formula & space group & case & functional & remark & lattice thermal conductivity along b at 300 K by the Boltzmann equation in r2SCAN+U, with one element's mass changed [W/(m K)] & lattice thermal conductivity along c at 300 K by the Boltzmann equation in r2SCAN+U, with one element's mass changed [W/(m K)] \\
\hline
MgVO2 & P4/mmm & temperature: 300, mass of: Mg, mass: 50.9 & Boltzmann equation in r2SCAN+U, with Mg's mass set to 50.9 & without scattering by spins & 28.03 & 26.15 \\
Ba2FeWO6 & I4/mmm & temperature: 300, mass of: Ba, mass: 226.0 & Boltzmann equation in r2SCAN+U, with Ba's mass set to 226 & without scattering by spins & 3.99 & 4.63 \\
triclinic Cs$_{3}$NiO$_{2}$(O$_{2}$) & P$\bar{1}$ & temperature: 300, mass of: Ni, mass: 235.0 & Boltzmann equation in r2SCAN+U, with Ni's mass set to 235 & without scattering by spins & 0.64 & 0.63 \\
tetragonal CuO & P4$_{2}$/mmc & temperature: 300, mass of: O, mass: 4.0 & Boltzmann equation in r2SCAN+U, with O's mass set to 4 & without scattering by spins & 99.89 & 49.05 \\